First-principles data

[Pt(C$_3$H$_4$N$_2$)(H$_2$O)$_3$]²⁺(aq), square planar, singlet, ligand bound by 1 ring N, protonated at ring N; ligand, in any protonation state: pyrazole by ωB97M-V/SMD//B3LYP-D4 with no outer waters → Pt-N(ring) bond order (Wiberg) 0.52, min. Pt–O(aqua) Wiberg bond order (WBO) 0.31, max Wiberg BO for Pt–aqua bonds 0.37
[Pt(C$_6$H$_5$N$_3$)(H$_2$O)$_3$]²⁺(aq), square planar, singlet, ligand bound by 1 ring N, protonated at ring N; ligand, in any protonation state: benzotriazole by ωB97M-V/SMD//B3LYP-D4 with no outer waters → Pt-N(ring) bond order (Wiberg) 0.52, min. Pt–O(aqua) Wiberg bond order (WBO) 0.31, max Wiberg BO for Pt–aqua bonds 0.38